Simulation summary

Calculations on an O atom (bonded to 3 In at 2.09 to 2.17 Å) in low-density a-InGaZnO4 (ρ = 5.53 g/cm³) (defect-free, quenched sample 1) with LAK on r2SCAN geometries (remark: such values missed their lab check; a learned potential made the glass) yield a ¹⁷O quadrupolar coupling constant C_Q of 5.41 MHz.
With B2GP-PLYP-D3(BJ)//ωB97X-D3(BJ), we obtain for the gas-phase dissociative electron attachment e⁻ + Sb(NMe2)3 → Sb(NMe2)2 + NMe2⁻ (remark: not checked against measurements) a thermochemical reaction threshold ΔE(0 K) of 1.90 eV.
Calculations on substitutional cobalt on the gallium site (CoGa) in α-GaN (in its lowest form at each charge) with DFT-r2SCAN (remark: not checked against measurements) yield a lowest principal value of the force dipole tensor at defect charge q = 0 (positive when it dilates the crystal) of -0.6 eV, an intermediate principal elastic dipole component, charge 0 (sign convention: positive = expansive) of -0.3 eV and a maximum eigenvalue of the elastic dipole tensor Pij for q = 0 (positive = expansive) of 0.7 eV.
Calculations on substitutional strontium on the molybdenum site (SrMo) in 2H-MoS2 [P63/mmc, hexagonal] with r2SCAN+rVV10 (remark: this charge state isn't settled) yield a Bader charge on Sr for defect charge state q = -3 of 1.25 e.
Calculations on the gas-phase ion-pair formation e⁻ + CH3F → CH2F⁺ + H⁻ + e⁻ with B2GP-PLYP-D3(BJ)//ωB97X-D3(BJ) (remark: not checked against measurements) yield a thermochemical reaction threshold ΔE(0 K) of 12.71 eV.
With ωB97X-D3(BJ), we obtain for gaseous Ta(NtBu)F2⁻ (singlet, anion of: (tert-butylimido)difluorotantalum) a charge on the Ta atom from Hirshfeld population analysis (HPA) of 0.15 e, a q_Hirshfeld(NtBu) of -0.53 e and a Hirshfeld charge q(F) per atom of -0.31 e.
With ωB97M-V//ωB97X-D3(BJ), we obtain for gas-phase fragmentation of the ScI2⁻ anion to I⁻ and neutral ScI (remark: not checked against measurements; spin-contaminated; a ground state's spin is unsure) a dissociation energy (T = 0 K) of 2.44 eV.
Calculations on the reaction Ru(C6H6)(chd) → C12H13Ru* + H* (by C-H scission; Ru(C6H6)(chd) = (benzene)(1,3-cyclohexadiene)ruthenium) on bare Pt(111) surface (1.07 nm² cell) with r2SCAN+rVV10 (remark: not checked against measurements; its electronic state is in doubt) yield a ΔE, separated reactants → adsorbed products, annealed surface of -3.32 eV.
With transition-state theory on rev-vdW-DF2//r2SCAN+rVV10, we obtain for the reaction O-H* + SiHCl3 → O-SiHCl2* + HCl (first ligand exchange) on amorphous SiO2 with 4.1 OH per nm² (1.45 nm² cell) (remark: r2SCAN+rVV10 missed its lab check on barriers; one patch of a glass that a learned potential made) a log10 r (r in s⁻¹ per free site), from the gas phase at 1 Torr and 100 °C of -5.4, a log10 r (r in s⁻¹ per free site), from the gas phase at 1 Torr and 200 °C of -4.2, a log10 r (r in s⁻¹ per free site), from the gas phase at 1 Torr and 300 °C of -3.4, a log10 r (r in s⁻¹ per free site), from the gas phase at 1 Torr and 400 °C of -2.8, a log10(k/s⁻¹) from the adsorbed state at 100 °C of -1.2 and a log10(k/s⁻¹) from the adsorbed state at 200 °C of 1.5.
With DFT-PBEsol, we obtain for Cl substituting for Ir at the metastable form of the coincidence interface of IrAl(110) with O-terminated α-quartz SiO2(0001) (one solute atom per 1.27 nm², matched at 10:6 surface cells, rotated by 0°, SiO2 strained by 1.4% and -0.6%) (remark: not checked against measurements; an idealized interface, with no sites tried inside the SiO2; the partner has distorted; the clean interface may be only metastable; the solute relaxes over 1 Å off that site) a segregation energy at the most stable site, relative to a substitutional site in bulk IrAl (negative = favorable segregation) of -5.25 eV.
With r2SCAN+rVV10//rev-vdW-DF2, we obtain for the reaction Ti(CH3CH(CH3)O)3(CH3C(CH3)O)* → Ti(CH3CH(CH3)O)3* + CH3C(CH3)O* on Si-terminated C54-TiSi2(111) (remark: the same calculation in rev-vdW-DF2 missed its lab check) a reaction barrier measured from the adsorbed reactant of 0.80 eV.
Calculations on tetragonal (P42/nmc) Hf0.5Zr0.5O2 with Sc on 6.25% of the cation sites and compensating vacancies on 1.56% of the O sites (clamped to the polar phase's (111) plane at +3% biaxial strain, in its own lowest orientation, one quasi-random Hf15Zr15Sc2O63 cell) with HSE06 on r2SCAN+rVV10 geometries (remark: the same calculation in r2SCAN+rVV10 missed its lab check; the tetragonal cell is distorted, and is tetragonal only on average) yield a total energy difference with respect to the Pca2_1 ferroelectric film of 2.8 meV per formula unit.
With PBEsol on r2SCAN+rVV10 geometries, we obtain for a free-standing (100) film of 6 cation layers cut from body-centred tetragonal (P42/mnm) ZnO (indexed on a 5.5 × 5.5 × 3.3 Å cell, bare) (remark: not checked against measurements) an E_surf (mean of both faces) of 0.67 J/m^2, an energy above the bulk wurtzite phase (P63mc) of 187.2 meV per cation, an energy of the crystal that it was cut from relative to the bulk wurtzite (P63mc) phase of 61.9 meV per cation and a magnitude of the vacuum-level step across the film of 0.01 eV.
With DD-RSH-CAM, we obtain for interstitial Mo in GaAl7N8 [Cm] (an ordered alloy) (remark: a lower state may be missing; the guest may have taken a host atom's site; less sure for a partly filled d or f shell; an unsure finite-size correction; this method missed its lab check) an ε(+5/+3) − Ev of 0.98 eV and an Ec − ε(+5/+3) of 5.01 eV.
With RPBE ΔSCF on r2SCAN+rVV10 geometries, we obtain for a surface Al atom (bonded to 6 Ni and 4 Al, and to Mo of the adsorbate; 0.1 Å above the adsorbate-free surface's top heavy atom; one of 2 alike) beside reacted Mo(CO)6 (split into C5MoO5 (on Al and Ni) and CO (on Ni)) on clean NiAl(110) (coverage 1.08 per nm²) (remark: its lab check passed, but had no case like this; other products may be lower) an aluminum 2p3/2 core-electron binding energy shift (ΔCEBE) from the same level in the substrate of 0.07 eV.
Calculations on wurtzite GaN alloyed with Ca and Si at 16.7% and 16.7% of the cation sites, respectively (stress-free, one quasi-random Ga32Ca8Si8N48 cell, lowest unconstrained path found for polarization reversal in 48 formula units) with DFT-r2SCAN (remark: not checked against measurements) yield an energy barrier to polarisation reversal, ΔEb of 83.9 meV per formula unit.
Calculations on substitutional chromium on the indium site (CrIn) in cubic In2O3 (charge 0, spin 3/2, on the In site with 6 O at a mean 2.18 Å, about S6 symmetry, nucleus: O with 1 Cr at 2.05 Å and 3 In at 2.16 to 2.23 Å, 2.05 Å from the atom with the most spin, mean of 6 alike) with DFT-HSE06 yield an isotropic ¹⁷O HFCC of 2.48 MHz, a uniaxial hyperfine constant b of the oxygen-17 nucleus (A∥ = a + 2b) of 1.17 MHz, a CQ(¹⁷O) of 1.55 MHz, a nuclear quadrupole coupling asymmetry η of 0.67, a net spin within the atom's Voronoi cell of 0.004 electrons and an atomic s spin population ρs (PAW sphere) of -0.001 electrons.
With ωB97M-V//r2SCAN+rVV10, we obtain for MoCl5 adsorbate on a hydroxylated TiO2(001) anatase surface with a terminal OH coverage of 4.7 per nm² (coverage 0.78 per nm², intact) (remark: not checked against measurements; the real surface's reconstruction is left out) an adsorption energy (negative if bound) of -1.38 eV.
Calculations on an H atom (neighbours Zn at 1.93 Å (which has 3 O), In at 1.94 Å (4 O); nearest O at 2.74 and 2.81 Å) at an O vacancy holding one H (charge +1; as H on metal; the missing O was bonded to 2 In and 2 Zn; nearest metals Zn at 2.0 Å, In at 2.1 Å, In at 2.4 Å, Zn at 2.6 Å and Zn at 3.1 Å) in a-InGaZnO (In:Ga:Zn = 3:1:1) with DFT-r2SCAN (remark: such values missed their lab check, which had only other elements; a learned potential made the glass; the sign means little, as η is near 1) yield a NQCC C_Q for ²H of 0.029 MHz and an asymmetry parameter of the nuclear quadrupole interaction of 0.92.
With RPBE//r2SCAN+rVV10, we obtain for the etch step F2(g) → F (on a further H) + F (on a further N), with the surface's N-H parted, which frees HF (the first reaction of F2 near the Si-N back bond of (*N)3SiF) on amorphous Si3N4 surface with 4.3 F/nm² and 4.3 NH/nm² (at a site with one N that starts bonded to Si at 1.74, Si at 1.77 and Si at 1.79 Å, 1.16 nm² cell) (remark: not checked against measurements; its edge-sharing tetrahedra may be unusually reactive; one patch of a glass that a learned potential made; one site of one small amorphous model; the surface is metastable, as it has a lower form) a ΔE (separated reactants → product) of -1.42 eV.
Calculations on randomly located hydrogen interstitial defects (H_i) in Ti [P63/mmc, hexagonal] (6.2 per 100 lattice sites) with r2SCAN on PBEsol geometries yield a rough proportion of the projected density of states (PDOS) at the Fermi energy due to titanium of 100 % and a rough proportion of the projected density of states (PDOS) at the Fermi energy due to hydrogen of 0.0 %.
With r2SCAN+rVV10, we obtain for O_ads on the S surface of free-standing monolayer 2H-MoSSe (Janus) (remark: not checked against measurements) a binding energy of the free neutral atom to the sheet (positive if bound) of 3.40 eV.
Calculations on a C atom (bonded to 3 H and C; one of 3 alike) of intact adsorbed (2,4-dimethylpentadienyl)(ethylcyclopentadienyl)ruthenium on O(2×2)/Ru(0001) surface with hcp-site O at 1/4 ML coverage (coverage 0.99 per nm²) with r2SCAN ΔSCF on r2SCAN+rVV10 geometries (remark: its lab check passed, but had no case like this; the hole is probably overscreened in this small cell) yield a C 1s BE (vs. EF, one-point calibration to experiment) of 284.89 eV.
Calculations on Ga-substituted polar orthorhombic Hf0.5Zr0.5O2 with Ga on 6.25% of cation sites and 1.56% of the O sites vacant to compensate it (clamped to the polar phase's (001) plane at +2% biaxial strain, in its own lowest orientation, one quasi-random Hf15Zr15Ga2O63 cell) with HSE06 on r2SCAN+rVV10 geometries (remark: not checked against measurements) yield a computed band-gap energy (counting any defect levels) of 5.08 eV.
Calculations on an m-HfO2 (010) slab in vacuum (P21/c, 6 cation layers) (2×1 cell, bare) with PBEsol on r2SCAN+rVV10 geometries (remark: not checked against measurements) yield an E_surf (mean of both faces) of 1.48 J/m^2, a relative energy ΔE referenced to monoclinic P21/c bulk of 405.1 meV per cation and a magnitude of the vacuum-level step across the film of 0.00 eV.
With transition-state theory on ωB97M-V//r2SCAN+rVV10, we obtain for (benzene)(1,3-cyclohexadiene)ruthenium adsorbed on amorphous Al2O3 with 7.2 OH/nm² (1.11 nm² cell, gas at 10 Pa) (remark: not checked against measurements; includes a surface proton's move; one patch of a glass that a learned potential made; the slab has a lower form) a base-10 logarithm of the equilibrium fractional coverage of the intact adsorbate at 250 °C, without reactions of -4.2.
Calculations on the boron interstitial (B(i)) in cubic diamond (C) (charge -1, no free-carrier scattering, 1e20 defects/cm³) with HSE06 (partly with r2SCAN force constants) + T-matrix and Boltzmann transport (remark: the same calculation in r2SCAN missed its lab check on dopants that give free carriers; from a small supercell, whose images affect the defect strongly) yield an average defect scattering rate of 4 THz phonons from the force-constant difference alone of 0.29 ns⁻¹, an average defect scattering rate of 6 THz phonons from the force-constant difference alone of 1.7 ns⁻¹, an average defect scattering rate of 8 THz phonons from the force-constant difference alone of 7.6 ns⁻¹, an average defect scattering rate of 12 THz phonons from the force-constant difference alone of 160 ns⁻¹, an average defect scattering rate of 16 THz phonons from the force-constant difference alone of 130 ns⁻¹ and an average defect scattering rate of 24 THz phonons from the force-constant difference alone of 130 ns⁻¹.
With r2SCAN on PBEsol geometries, we obtain for the pure edge ⟨100⟩ dislocation in W [Im-3m, cubic] (Burgers vector ⟨100⟩, line along ⟨011⟩, glide plane (011), dipole array with cores 20 Å apart) (remark: not checked against measurements) a dislocation line energy (core + elastic) of 3.134 eV/Å.
Calculations on Mo2CoB2 [Immm, orthorhombic] ((110) top surface, current along [1-11], single crystal with fully diffuse surfaces) with r2SCAN + a Boltzmann size-effect model (remark: not checked against measurements; its bulk resistivity comes from a calculation that missed its lab check) yield a resistivity of a 5 nm wide square wire at 295 K of 47.8 μΩ·cm, a resistivity of a 10 nm wide square wire at 295 K of 35.1 μΩ·cm and a resistivity of a 20 nm wide square wire at 295 K of 28.9 μΩ·cm.
With PBE0-D3(BJ)//ωB97X-D3(BJ), we obtain for dissociative electron attachment to gas-phase ZrCl3(NH2) yielding Cl⁻ and ZrCl2(NH2) (remark: not checked against measurements) a thermochemical reaction threshold ΔE(0 K) of 1.40 eV.
Calculations on the gas-phase dissociative ionization e⁻ + GeMeCl3 → GeMeCl2⁺ + Cl + 2 e⁻ with B2GP-PLYP-D3(BJ)//ωB97X-D3(BJ) (remark: not checked against measurements) yield a thermochemical reaction threshold ΔE(0 K) of 11.64 eV.
With PBEsol (partly with r2SCAN force constants) + T-matrix and Boltzmann transport, we obtain for the hydrogen interstitial (H(i)) in zinc-blende InP [F-43m, cubic] (charge +1, no free-carrier scattering, 1e20 defects/cm³) (remark: the same calculation in r2SCAN missed its lab check on dopants that give free carriers; the defect's scattering is probably a little low; rough, as an atom is too loosely held to be harmonic) a κ_lat at 300 K with boundary scattering (L = 20 nm) of 3.51 W/(m K), a κ_lat at 300 K with boundary scattering (L = 100 nm) of 6.90 W/(m K) and a κ_lat at 300 K with boundary scattering (L = 1000 nm) of 11.1 W/(m K).